Calculated properties

* NaYC2O6 (C2), +0.8% uniaxial strain along [100]: PBE atomic volume 12.5 A^3/atom
* PbGe2SiO8 (P3m1): MACE-MPA-0+D3(BJ) (machine-learned potential) atomic volume 23.0 A^3/atom
* ordered In0.2Ga0.8As (R3m): LDA atomic volume 23.2 A^3/atom
* Sn2GeSi5 (P3m1): r2SCAN+rVV10 atomic volume 23.7 A^3/atom
* Cs2NiO2 (I4/mmm): PBEsol atomic volume 25.4 A^3/atom
* Ba2CoCuO6 (P-3m1), -4.5% uniaxial strain along [0001]: PBEsol atomic volume 12.8 A^3/atom
* Ta2CrN3 (P-6m2), at 4 GPa: LDA atomic volume 9.6 A^3/atom
* Ge5Si9 (R3m), -0.75% uniaxial strain along [0001]: PBE atomic volume 21.4 A^3/atom